Computed values

a T-phase (P42/nmc) HfO2 (112) film with 10 layers of metal ions and vacuum on both sides (indices based on a 3.6 × 3.6 × 5.2 Å unit cell, bare surfaces) was studied in r²SCAN+rVV10 (remark: not checked against measurements), where its E(parent bulk) − E(monoclinic P21/c bulk) equals 127.8 meV per cation.